DFT results

Crystal	System	Theory	E_kin,⊥(AlO) at t = 65.92 fs [eV]	E_kin,⊥(AlO) at t = 79.43 fs [eV]	E_kin,⊥(AlO) at t = 97.04 fs [eV]	E_kin,⊥(AlO) at t = 114.08 fs [eV]
initially bare Al(111), then modified (added O: 1.2 per nm²)	recoil ejection of AlO from the surface, kick along the outward normal to the group AlO as a whole with ligands that it shared with its neighbours, which has 9 Al-Al and 2 O-Al bonds to the surface and whose Al lies 0.76 Å below the highest atom, 0.83 nm² cell at 0 K, one trajectory after a recoil of 11.1 eV	r2SCAN molecular dynamics	3.23	2.45	1.89	1.69